Simulation summary

| Compound | System | Functional | Remark | Work-function-corrected Se 3d5/2 binding energy shift vs. Se with 2 bonded H neighbours in H2Se vapour (Φ of the adsorbate-free surface added) [eV] |
|---|---|---|---|---|
| bare W(110) | Se atom (bonded to 4 W of the surface) of reacted H2Se (split into Se (on W) and 2 × H (on W)), coverage 0.88 per nm² | RPBE ΔSCF on r2SCAN+rVV10 geometries | not checked against measurements; other products may be lower | -3.30 |